Calculated properties

Q: What does DFT (PBEsol) give for zinc pyroarsenate (C2/m, no. 12)?
A: The average Zn-site bond length (6 nearest neighbors) is 2.114 angstrom.

Q: What does PBE+D3(BJ) give for magnesium zinc chloride (Mg<sub>2</sub>ZnCl<sub>6</sub>) (C2/m, no. 12)?
A: The average Zn-site bond length (6 nearest neighbors) is 2.477 angstrom.

Q: What does DFT (r2SCAN) give for NaZnBO<sub>3</sub> (C2/c, no. 15)?
A: The average Zn-site bond length (6 nearest neighbors) is 2.109 angstrom.

Task: estimate the DFT (r2SCAN) result for Pb6Zn2S3Se5 (Pm).
Answer: average Zn-site bond length (6 nearest neighbors) 2.957 angstrom